Simulation summary

| Compound | Symmetry | System | Functional | Remark | Surface energy σ [J/m2] |
|---|---|---|---|---|---|
| InSbTe₄ | C2/m | (010) surface, slab thickness = 8.6 Å | mBEEF | doubtful: it includes the strain energy of another functional's geometry | 0.2 |